{"compound": "Ti-Cr-Ru compound Ti6CrRu5", "space_group": "Immm, orthorhombic", "method": "r2SCAN + SOC", "orbital moment μ_L of Cr for spins parallel to the c axis [μ_B]": 0.004, "Cr orbital moment for magnetization along the a axis [μ_B]": 0.004}
{"compound": "Mn-Co-Ru compound Mn4CoRu3", "space_group": "P4/mmm, tetragonal", "method": "r2SCAN + SOC", "orbital moment μ_L of Co for spins parallel to the c axis [μ_B]": 0.046}
{"compound": "Cr-Zn compound CrZn6", "space_group": "Fm-3m, cubic", "method": "r2SCAN + SOC", "orbital moment μ_L of Cr for spins parallel to the c axis [μ_B]": -0.019, "Cr orbital moment for magnetization along the a axis [μ_B]": -0.018}
{"compound": "V2Co2Ir2ZnAl", "space_group": "P-4m2, tetragonal", "method": "r2SCAN + SOC", "orbital moment μ_L of Co for spins parallel to the c axis [μ_B]": 0.034, "orbital moment μ_L of Ir for spins parallel to the c axis [μ_B]": 0.018, "Co orbital moment for magnetization along the a axis [μ_B]": 0.030}
{"compound": "Mn-Pd-Al compound Mn2Pd9Al", "space_group": "P4/mmm, tetragonal", "method": "r2SCAN + SOC", "orbital moment μ_L of Mn for spins parallel to the c axis [μ_B]": 0.012, "Mn orbital moment for magnetization along the a axis [μ_B]": 0.013}
{"compound": "Co-Pt compound CoPt3", "space_group": "C2/m, monoclinic", "method": "r2SCAN + SOC", "orbital moment per Co atom for M ∥ [−0.06 0 1] [μ_B]": 0.070, "μ_orb of Co (spins ∥ b) [μ_B]": 0.041}
{"compound": "La-Ni-In compound La2Ni9In", "space_group": "Cmmm, orthorhombic", "method": "r2SCAN + SOC", "μ_orb of La (spins ∥ b) [μ_B]": -0.005}
{"compound": "Fe-Co-Pt compound Fe2Co5Pt5", "space_group": "C2/m, monoclinic", "method": "r2SCAN + SOC", "orbital moment per Fe atom for M ∥ [0.26 0 1] [μ_B]": 0.069, "orbital moment per Fe atom for M ∥ [1 0 0.05] [μ_B]": 0.060}